Computed values

Formula; Symmetry; Case; Functional; Remark; Result
c-Si; -; Au_Si–Mnᵢ complex, charge -1, spin 5/2, about C3v symmetry, nucleus: Si with 4 Si at 2.36 Å, 4.51 Å from the atom with the most spin, mean of 3 alike; HSE06; sensitive to the k-mesh; "net spin on the atom (in its Voronoi cell) 0.006 electrons; net s spin on the atom (in its PAW sphere) 0.001 electrons; net p spin on the atom (in its PAW sphere) 0.001 electrons; net d spin on the atom (in its PAW sphere) 0.001 electrons"
HfO₂; Pca2₁, no. 29; Y_Hf–Vac_O complex, charge 0, spin 1/2, on the O site with 3 Hf at a mean 2.10 Å, about C1 symmetry, nucleus: Hf with 7 O at 2.04 to 2.26 Å, 3.51 Å from the atom with the most spin; PBEsol on HSE06 geometries; the electron may be partly the host's own; net spin on the atom (in its Voronoi cell) 0.007 electrons
β-SiC; -; Ni_Si, 3C polytype, charge +1, spin 1/2, about C3v symmetry, nucleus: Si with 4 C at 1.88 to 1.89 Å, 3.07 Å from the atom with the most spin, mean of 3 alike; DD-PBE0 on HSE06 geometries; -; net spin on the atom (in its Voronoi cell) 0.008 electrons